Crystal; System; Method; Remark; Binding energy Eb of the fluorine 1s level with respect to the vacuum level of the surface without adsorbates (calibrated to one measured line) [eV]
Si₀.₅Ge₀.₅(100) with Si–OH and Ge–H on every dimer, alternating sides along the dimer row; "F atom (bonded to Si of the surface; F-surface Si 1.63 Å) of reacted SF6 (split into F4S (with no bond to the surface) and 2 × F (on Si)), surface coverage 0.82 nm⁻²"; HSE06 ΔSCF on r²SCAN+rVV10 geometries; "its lab check passed, but had no case like this; one random arrangement of the alloy; other products may be lower"; 690.10
adsorbate-free In₂O₃(111) in the bixbyite structure; F atom (bonded to In of the surface) of reacted ClF3 (split into ClF2 (on In and O) and F (on In)), surface coverage 0.56 nm⁻²; HSE06 ΔSCF on r²SCAN+rVV10 geometries; "its lab check passed, but had no case like this; other products may be lower"; 688.82
bare AlN (101̄0) substrate; "F atom (bonded to C; F-C 1.34 Å; one of 6 alike) of intact adsorbed octafluorocyclobutane, surface coverage 1.08 nm⁻²"; HSE06 ΔSCF on r²SCAN+rVV10 geometries; "its lab check passed, but had no case like this; less sure, as electrons probably drifted into a level that the hole pulls down"; 694.25
fluorinated rutile SnO₂(110) surface (4.7 terminal F/nm², 4.7 bridging F/nm²); "surface F atom (bonded to Mo of the adsorbate; 0.9 Å above the adsorbate-free surface's top heavy atom) beside reacted MoO2Cl2 (turned into Cl2FMoO2 (with F from the slab, on F and Sn)), surface coverage 0.78 nm⁻²"; r²SCAN ΔSCF on r²SCAN+rVV10 geometries; "its lab check passed, but had no case like this; other products may be lower"; 690.72